First-principles data

Formula, Symmetry, Case, Functional, Theoretical energy gap [eV]
Ba4Sr2N3H3, C2/m, -, RS-DDH, 2.82
Ti3MoRh2, P4/mmm, "(110) surface, 8.8 Å film", vdW-DF3-opt1, 0.00
(100)-oriented SrRuGe3 surface, I4mm, thickness t = 8.9 Å, HSE06 hybrid DFT, 0.00
(100)-oriented Cs2MgI4 surface, I4/mmm, thickness t = 8.7 Å, HSE06 hybrid DFT, 3.38
(001)-oriented WRh2 surface, I41/amd, thickness t = 22.9 Å, HSE06 hybrid DFT, 0.00
(110)-oriented ordered Mg0.5Hg0.5Te surface, I-42d, thickness t = 6.8 Å, DFT-LDA, 1.53
Cu6Zn5Ge, P2/m, -, DFT-LDA, 0.00
TiNb10, C2/m, "(001) surface, 6.2 Å film", r2SCAN+D3(BJ)-ATM, 0.00